First-principles data

GeBi$_{2}$S$_{2}$Te$_{2}$, 2D sheet, in-plane strain: +1.5%, biaxial | PBEsol | mean distance to the nearest neighbour 2.861 Å | height between the outermost atoms 10.27 Å | shortest distance from Ge to its first shell of neighbours 2.795 Å | longest distance from Ge to its first shell of neighbours 2.795 Å
Ga3As2Sb (space group I-4m2), on the lattice of Al3As2Sb | PBEsol | mean distance to the nearest neighbour 2.511 Å | mean distance from the Ga site to its 4 nearest neighbours 2.530 Å